Simulation summary

Calculations on 4H-SiC (P63mc) with V on 2.78% of the Si sites (1.3×10²¹ cm⁻³) (periodic array of neutral dopants, site beside 4 C (quasi-cubic), at the undoped r2SCAN lattice, site symmetry m, no spin-orbit coupling) with LAK on r2SCAN geometries (remark: not checked against measurements; another form is close in energy, and other methods may prefer it) yield a calculated mean energy of the second-lowest majority-spin V d level in the gap above the valence band edge of 2.07 eV, a calculated bottom of the second-lowest majority-spin V d level in the gap (above the valence band edge) of 1.98 eV, a calculated top of the second-lowest majority-spin V d level in the gap (above the valence band edge) of 2.11 eV, a percentage occupation of the second-lowest majority-spin V d-derived level in the band gap of 0.0 % and a share on V of the second-lowest majority-spin V d level in the gap of 85 %.